According to diffusion Monte Carlo on cohesion (with LDA's fixed nodes), cubic As4 S8 Si1 [F-43m] has a DMC cohesive energy of 3.18 eV per atom.
According to diffusion Monte Carlo on cohesion (with LDA's fixed nodes), tetragonal B2 C2 Sr1 [I4/mcm] has a DMC cohesive energy of 6.17 eV per atom.
At the diffusion Monte Carlo on cohesion (with LDA's fixed nodes) level, orthorhombic Li2 S3 Si1 [Cmc2$_1$] shows a DMC cohesive energy of 4.03 eV per atom.
At the diffusion Monte Carlo on cohesion (with LDA's fixed nodes) level, triclinic F6 O2 P1 Sb1 [P-1] shows a DMC cohesive energy of 4.18 eV per atom.
At the diffusion Monte Carlo on cohesion (with LDA's fixed nodes) level, cubic ordered AlSb$_{0.125}$As$_{0.875}$ [F-43m] shows a DMC cohesive energy of 3.75 eV per atom.
According to diffusion Monte Carlo on cohesion (with LDA's fixed nodes), monoclinic ordered BeSiAs$_{0.5}$P$_{1.5}$ [C2] has a DMC cohesive energy of 4.06 eV per atom.
At the diffusion Monte Carlo on cohesion (with LDA's fixed nodes) level, trigonal Be1 Ca1 H1 P1 [P3m1] shows a DMC cohesive energy of 3.58 eV per atom.
According to diffusion Monte Carlo on cohesion (with LDA's fixed nodes), rhombohedral As2 Ba1 O8 Sr2 [R-3m] has a DMC cohesive energy of 5.13 eV per atom.
At the diffusion Monte Carlo on cohesion (with LDA's fixed nodes) level, K3BS3 [P21/c] shows a DMC cohesive energy of 3.74 eV per atom.
Experimentally, KF (Fm-3m) has a cohesive energy of 3.81 eV per atom. According to diffusion Monte Carlo on cohesion (with LDA's fixed nodes), rock salt potassium fluoride has a DMC cohesive energy of 3.80 eV per atom.
At the diffusion Monte Carlo on cohesion (with LDA's fixed nodes) level, tetragonal K1 Mg1 P1 [P4/nmm] shows a DMC cohesive energy of 2.74 eV per atom.
At the diffusion Monte Carlo on cohesion (with LDA's fixed nodes) level, Sr2SiO3Cl2 [I4/m] shows a DMC cohesive energy of 5.49 eV per atom.
According to diffusion Monte Carlo on cohesion (with LDA's fixed nodes), triclinic Ca6 H2 O19 Si6 [P-1] has a DMC cohesive energy of 6.02 eV per atom.
When Na2Se (Fm-3m) is measured, the cohesive energy is 2.72 eV per atom (heats of formation). According to diffusion Monte Carlo on cohesion (with LDA's fixed nodes), antifluorite sodium selenide [Fm-3m] has a DMC cohesive energy of 2.87 eV per atom.
According to diffusion Monte Carlo on cohesion (with LDA's fixed nodes), orthorhombic O4 Se1 Te1 [Ima2] has a DMC cohesive energy of 3.43 eV per atom.
At the diffusion Monte Carlo on cohesion (with LDA's fixed nodes) level, K2NiF4-type Ba$_2$ZrS$_4$ shows a DMC cohesive energy of 5.32 eV per atom.
According to diffusion Monte Carlo on cohesion (with LDA's fixed nodes), rhombohedral As8 S3 [R32] has a DMC cohesive energy of 2.84 eV per atom.
At the diffusion Monte Carlo on cohesion (with LDA's fixed nodes) level, cubic Cl8 K6 Mg1 [Fm-3m] shows a DMC cohesive energy of 3.44 eV per atom.
Experimentally, S (Fddd) has a cohesive energy of 276.98 kJ/mol (atomisation enthalpy from standard state). According to diffusion Monte Carlo on cohesion (with LDA's fixed nodes), rhombohedral sulfur (S) [R-3] has a DMC cohesive energy of 2.80 eV per atom.
As measured, SiS2 (Ibam) has a cohesive energy of 4.21 eV per atom (heats of formation). According to diffusion Monte Carlo on cohesion (with LDA's fixed nodes), tetragonal silicon disulfide has a DMC cohesive energy of 4.31 eV per atom.
At the diffusion Monte Carlo on cohesion (with LDA's fixed nodes) level, hexagonal Li3P [P63/mmc] shows a DMC cohesive energy of 2.86 eV per atom.
At the diffusion Monte Carlo on cohesion (with LDA's fixed nodes) level, Sr3TeO4Br2 [Amm2] shows a DMC cohesive energy of 4.54 eV per atom.
According to diffusion Monte Carlo on cohesion (with LDA's fixed nodes), tetragonal B4 Ba5 O14 Te1 [P4/mnc] has a DMC cohesive energy of 5.79 eV per atom.
At the diffusion Monte Carlo on cohesion (with LDA's fixed nodes) level, chalcopyrite cadmium silicon arsenide shows a DMC cohesive energy of 3.04 eV per atom.